Calculated properties

Crystal  Case  Method  Remark  Result
amorphous SiO$_{2}$ surface with an OH density of 4.1 nm⁻²  reaction O-SiH2(NEt2)* → O-SiH2(NHEt)* + CH2=CH2 (alkene elimination; following O-H* + SiH2(NEt2)2 → O-SiH2(NEt2)* + HNEt2; the grafted Si is bonded to one O of the surface), cell cross-section 1.45 nm² parallel to the surface  r2SCAN+rVV10  one patch of a glass that a learned potential made  ΔZPE‡ -0.14 eV; change in the reaction energy on including ZPE, with the products fully separated -0.13 eV
silicon (100)-(2×1) with a single hydrogen on each dimer atom  etch step (*Ge)2(*GeH)SiF + HF(g) → (*Ge)(*GeH)SiF2 + *GeH (HF breaking the Si-Ge back bond; Ge in place of three of the site's Si neighbours), simulation cell with a 1.18 nm² cross-section parallel to the surface  r2SCAN+rVV10  -  change in zero-point energy from the adsorbed state to the transition state -0.12 eV; ZPE correction to E$_{TS}$ (referenced to separated reactants) -0.05 eV; ΔZPE of adsorption before reaction 0.07 eV; zero-point vibrational energy correction to the reaction energy, separated reactants to product 0.01 eV